Crystal & Symmetry & Case & Functional & Remark & Result \\
\hline
subsurface interstitial P under the Si/Ti-terminated C54-TiSi2(131) surface & - & a < b < c setting, P coverage 1.4 nm⁻², lowest-energy site ≤ 2.15 Å deep & rev-vdW-DF2 & a host atom moved far off its site; metastable, as a structure with a displaced host atom lies over 1 eV lower & Δz of P from the topmost clean-surface atoms (positive outward) -1.21 angstrom; nearest-neighbor P–Si distance 2.29 angstrom; nearest-neighbor P–Ti distance 2.30 angstrom; Bader net atomic charge Q(P) -1.24 e \\
bond-breaking step BH3* → BH2* + H* on fluorine-precovered molybdenum (321), 10.8 F nm⁻² & - & lateral cell area: 1.11 nm² & rev-vdW-DF2 & this method missed its lab check on clean surfaces' barriers & reverse activation energy relative to the separately adsorbed products 0.27 eV; ETS(covered) − ETS(clean), both relative to the gas phase 1.42 eV \\
elementary step WO(C2H5)F3* + * → WOF3* + C2H5* on W(110) & - & - & RPBE//rev-vdW-DF2 & - & forward barrier Ea,fwd, referenced to the adsorbed reactant 0.66 eV \\
an O vacancy with added H near the interface of SiO2 on Si0.75Ge0.25(001) strained to Si & - & 0.3 Å into the Si0.75Ge0.25 from interface 1 & hybrid DFT (HSE06) & one site in one model; this method missed its lab check & thermodynamic charge transition level ε(+1/0) referenced to the Si0.75Ge0.25 valence band maximum 0.57 eV; thermodynamic charge transition level ε(0/-1) referenced to the Si0.75Ge0.25 valence band maximum 0.65 eV \\
low-density amorphous InGaZnO4 (5.53 g/cm³) & - & O atom (bonded to 2 In and 2 Zn; 2.74 Å from the defect) at an O vacancy holding one H (charge -1; as H on metal; the missing O was bonded to 3 In and 1 Zn; nearest metals Zn at 2.1 Å, In at 2.3 Å, In at 2.5 Å, In at 2.5 Å and In at 2.8 Å) & DFT (r2SCAN) & not checked against measurements; a learned potential made the glass; it may ionize in a larger cell; metals trap two of the electrons, and in HSE06 such forms are almost never as stable as charge +1; without the cell's charged background, about 0.2 eV higher per unit of positive charge; with the core hole its sign may differ & initial-state O 1s binding energy relative to the average for oxygen in the defect-free film 0.23 eV; initial-state contribution to the O 1s binding energy shift, referenced to the same atom with no defect present -0.14 eV \\
In-Ga-Zn oxide (amorphous, 3:1:1 metal atomic ratio) & - & In atom (neighbours O at 2.06, 2.07, 2.29, 2.40 and 2.49 Å; H at 1.83 Å; nearest metal Ga at 2.99 Å; 1.83 Å from the defect) at interstitial H (charge -1; as H on metal; nearest metals In at 1.8 Å, In at 2.3 Å, In at 2.7 Å, In at 3.0 Å and Ga at 3.2 Å) & DFT (r2SCAN) & not checked against measurements; a learned potential made the glass; usually not the lowest form at this charge; without the cell's charged background, about 0.2 eV higher per unit of positive charge; with the core hole its sign may differ & initial-state In 1s binding energy relative to the average for indium in the defect-free film -0.04 eV; initial-state contribution to the In 1s binding energy shift, referenced to the same atom with no defect present -0.19 eV \\
low quartz (SiO2) & - & nearest-neighbor Hf_Si–Li_i pair, charge 0, spin 1/2, about C2 symmetry, nucleus: Si with 4 O at 1.60 to 1.63 Å, 3.17 Å from the atom with the most spin, mean of 2 alike & r2SCAN on HSE06 geometries & this charge is never the stable one & N↑ − N↓ in the atom's Voronoi cell 0.005 electrons \\
β-Si3N4(0001) slab terminated by 6.0 OH and 6.0 NH per square nanometer of surface & - & C atom (in C12H33HfN4; bonded to 3 H and N; C-N 1.48 Å) of reacted Hf(NEtMe)4 (turned into C12H33HfN4 (with H from the slab, on O)), at a coverage of 0.67/nm² & HSE06 ΔSCF on r2SCAN+rVV10 geometries & its lab check passed, but had no case like this; the surface is metastable, as it has a lower form; other products may be lower & BE(C 1s) relative to E_vac of the surface prior to adsorption (single-line experimental calibration) 291.73 eV \\
In-Ga-Zn oxide (amorphous, 3:1:2 metal atomic ratio) & - & Ga atom (bonded to 4 O; 3.42 Å from the defect) at interstitial H (charge +1; as a hydroxyl; nearest metals Zn at 2.4 Å, Zn at 2.5 Å, Zn at 2.7 Å, Zn at 2.8 Å and Ga at 3.1 Å) & DFT (r2SCAN) & not checked against measurements; a learned potential made the glass; without the cell's charged background, about 0.2 eV higher per unit of positive charge; with the core hole its sign may differ & initial-state Ga 1s binding energy relative to the average for gallium in the defect-free film -0.01 eV; initial-state contribution to the Ga 1s binding energy shift, referenced to the same atom with no defect present 0.19 eV \\
β-Ga2O3 & C2/m & Fe on Ga's site next to Si on Ga's site, in its lowest form at each charge & hybrid DFT (HSE06) & the pair may not be bound; the supercell may bias an open shell's anisotropy; not checked against measurements & rate of change of the formation energy with equibiaxial tensile strain in (001), charge +2, Fermi level at the top of the valence band 85 meV/%; dE^f/dε under [100] uniaxial tension, charge state +2, EF = EV 35 meV/% \\
ordered Hf0.5Zr0.5O2 & #7 & nearest-neighbor Ga_Hf–N_O pair, polar orthorhombic phase, Hf and Zr in alternate (001) planes, charge -1, spin 1/2, on the O site with 2 Hf and 1 Zr at a mean 2.11 Å, about C1 symmetry, nucleus: Hf with 6 O at 2.03 to 2.29 Å and 1 N at 2.22 Å, 2.22 Å from the atom with the most spin & DD-PBE0 on HSE06 geometries & this charge is never the stable one & N↑ − N↓ in the atom's Voronoi cell -0.007 electrons \\
trisilylamine adsorbed on Ge(100)-(2×1), with one Cl on each dimer atom & - & associative (non-dissociative) adsorption at 0.78 nm⁻² & rev-vdW-DF2//r2SCAN+rVV10 & not checked against measurements; at best metastable, as a reacted form is lower in r2SCAN+rVV10 & adsorption energy, defined as E(adsorbate/surface) − E(surface) − E(free adsorbate) -0.32 eV \\